Calculated properties

K<sub>2</sub>Rb<sub>2</sub>OBr<sub>2</sub> (#139)
functional: r2SCAN+D4
mean atomic volume: 33 Å³ per atom

CuCaO<sub>2</sub> (#65), neutral v<sub>Cu</sub> center (10-fold site), 32-atom supercell, referenced to the pure elements
functional: PET-OMat-S (machine-learned potential)
defect formation enthalpy ΔH<sub>f</sub>: -0.4 eV

AuMoTi<sub>2</sub> (#225), (110) surface plane, slab thickness = 11.1 Å
functional: r2SCAN+SOC
vacuum work function: 4.5 eV

Ga<sub>2</sub>ScN<sub>3</sub> (#36), (010) surface plane, slab thickness = 8.6 Å
functional: N12
conduction band minimum below the vacuum level: 3.2 eV

Zn<sub>2</sub>NiScY<sub>2</sub> (#10)
functional: MACE-MPA-0 (machine-learned potential)
mean atomic volume: 20 Å³ per atom

Zn<sub>4</sub>CdMgO<sub>6</sub> (#65)
functional: MACE-MPA-0 (machine-learned potential)
polycrystalline transverse sound velocity: 3.076 km/s
θ<sub>D</sub> from the mean sound velocity: 465.0 K

Hf2TaSe3Te3 (P3m1), neutral Te interstitial, 36-atom cell
functional: HSEsol
remark: doubtful: a reported test of magnetic order or of stability may not show what is said of it
density of states N(E) averaged over approximately E<sub>F</sub> ± 0.4 eV: 0.181 states/eV per atom

Al<sub>2</sub>Ga<sub>6</sub>Se<sub>5</sub>S<sub>3</sub> (#156), Te<sub>S</sub> center (site 2 of 3), on 1 of 9 sublattice sites
functional: HSE06+D3(BJ)
calculated widest DOS gap near the Fermi level E<sub>F</sub>: 1.777 eV
calculated HOMO-LUMO gap: 1.777 eV

Ni<sub>3</sub>Rh<sub>3</sub>IrW (#115)
functional: r2SCAN+rVV10
calculated electronic band gap: 0.0 eV

Mn<sub>4</sub>CrW (#216), Cu<sub>Cr</sub> center, on 1 of 4 sublattice sites
functional: HSE
remark: doubtful: it includes the strain energy of another functional's geometry
ΔE<sub>sub</sub>: -9.6 eV

In4P3As, (11-20) film, about 10 Å thick ({110} on the underlying cubic axes)
functional: GGA-PBEsol
calculated minimum direct band gap: 0.981 eV

VFeO<sub>4</sub> (#119), Zr<sub>V</sub> center, on 1 of 4 sublattice sites
functional: GGA-PBEsol
ΔE<sub>sub</sub>: -0.1 eV